Simulation summary

Calculations on the (010) surface of RbZn2(HPO4)(PO4) (P-1) (ending in H over ZnO2) with r²SCAN yield a surface energy of 0.42 J m-2.
With r²SCAN, we obtain for the (010) surface of monoclinic CuNb2O6 (P21/c) (ending in half a plane of Cu over O, O, Nb, O, O, Nb, O, O and Cu) a surface energy of 0.86 J m-2.
With r²SCAN+rVV10, we obtain for the (010) surface of ZnSnSbP (Cc) (ending in SnSb over P) a surface energy of 0.75 J m-2.
Calculations on a GaY₅S₉(010) slab (#2) (outermost layer Y, subsurface Ga) with r²SCAN+rVV10 yield a surface energy of 0.85 J m-2.
With r²SCAN, we obtain for a Mo₂Cu₃O₉(101) slab (#62) (outermost layer 2 O (out of 3 O), subsurface Cu, 2 O (out of 3 O), Mo (out of MoO), O (out of MoO), O (out of 3 O), Mo, O (out of 3 O) and O) a surface energy of 0.36 J m-2.
Calculations on the (111) surface of BiScO3 (C2/c) (ending in half a plane of O over Bi) with r²SCAN yield a surface energy of 0.76 J m-2.
Calculations on a RhNbGe(001) slab (#62) (outermost layer Rh, subsurface Ge) with r²SCAN yield a surface energy of 2.37 J m-2.
With r²SCAN, we obtain for a RuNiY₂(100) slab (#123) (outermost layer a half-occupied layer of Y, subsurface NiRu) a surface energy of 1.88 J m-2.
Calculations on the (001) surface of tetragonal CrB (I41/amd) (ending in Cr over B) with r²SCAN yield a surface energy of 2.98 J m-2.
With r²SCAN, we obtain for a RhY₃Si₂(100) slab (#62) (outermost layer Si, subsurface Y) a surface energy of 1.27 J m-2.
Calculations on a Eu₃As₂S₈(0001) slab (#167) (outermost layer As, subsurface 3 S) with r²SCAN+rVV10 yield a surface energy of 0.44 J m-2.
With r²SCAN, we obtain for the (10-10) surface of LaTaGe3 (P63/mmc) (ending in Ge over La) a surface energy of 1.00 J m-2.
Calculations on the (11-20) surface of Ba3CaPdO6 (R-3c) (ending in 2 Ba over 2 O) with r²SCAN yield a surface energy of 0.85 J m-2.
Calculations on a BiBaO₂Cl(101) slab (#63) (outermost layer 0.5 Cl (out of BaBiCl), subsurface O, BaBiCl₀.₅ (out of BaBiCl) and O) with r²SCAN yield a surface energy of 0.66 J m-2.
Calculations on the (10-10) surface of SnTaS2 (P63/mmc) (ending in Ta over Sn2S4) with r²SCAN yield a surface energy of 0.98 J m-2.
Calculations on a RhCrTi₂(001) slab (#123) (outermost layer a half-occupied layer of Rh, subsurface Ti) with r²SCAN yield a surface energy of 2.40 J m-2.
Calculations on a CrCoF₅(010) slab (#71) (outermost layer F, subsurface CoCrF₃) with r²SCAN+U yield a surface energy of 0.83 J m-2.
Calculations on the (14-50) surface of Y6SbO12 (R-3) (ending in 2 O over Y6SbO8) with r²SCAN yield a surface energy of 1.24 J m-2.
Calculations on a ZnCaSrSbAs(130) slab (#36) (outermost layer Ca, subsurface Zn) with r²SCAN+rVV10 yield a surface energy of 0.74 J m-2.
With r²SCAN+rVV10, we obtain for a CdHg₄TeSe₄(1110) slab (#119) (outermost layer CdHg4TeSe4, subsurface CdHg4TeSe4) a surface energy of 0.32 J m-2.
With r²SCAN, we obtain for the (10-1) surface of Y5HfN6 (C2/m) (ending in N over Y5HfN4) a surface energy of 1.22 J m-2.
With r²SCAN, we obtain for the (001) surface of BaPd (Cmcm) (ending in BaPd over BaPd) a surface energy of 0.61 J m-2.
Calculations on the (10-1) surface of Ag5BiO4 (P21/c) (ending in half a plane of Ag over O, O, Ag2Bi, Ag2O4, Ag2Bi, O, O and 4 Ag) with r²SCAN yield a surface energy of 0.63 J m-2.
With r²SCAN, we obtain for the (100) surface of YbMo2Al4 (I4/mmm) (ending in 2 Al over YbMo2) a surface energy of 1.96 J m-2.
With r²SCAN, we obtain for the (001) surface of BaRh2Si9 (C2/c) (ending in Si over 2 Si) a surface energy of 1.27 J m-2.
Calculations on the (010) surface of Y4In2O (P21/m) (ending in half a plane of Y over Y2In2O) with r²SCAN yield a surface energy of 1.08 J m-2.
Calculations on a GaAuCu₂Te₄(101) slab (#121) (outermost layer a half-occupied layer of Au, subsurface Te) with r²SCAN+rVV10 yield a surface energy of 0.52 J m-2.
With r²SCAN+rVV10, we obtain for the (010) surface of Ta3SiTe6 (Pnma) (ending in 3 Te over Ta3Si) a surface energy of 0.19 J m-2.
With r²SCAN, we obtain for a (010) slab of La₂MgTiO₆ (lanthanum magnesium titanate) (#14) (outermost layer 2 O, subsurface La) a surface energy of 1.27 J m-2.
With r²SCAN+rVV10, we obtain for a LiRbBr₂(001) slab (#63) (outermost layer a half-occupied layer of Br, subsurface RbLiBr) a surface energy of 0.31 J m-2.
With r²SCAN, we obtain for an alpha-dimagnesium diphosphate(010) slab (outermost layer Mg, subsurface Mg and 2 O) a surface energy of 1.11 J m-2.
With r²SCAN, we obtain for the (211) surface of Cs (Im-3m) (ending in half a plane of Cs over Cs) a surface energy of 0.08 J m-2.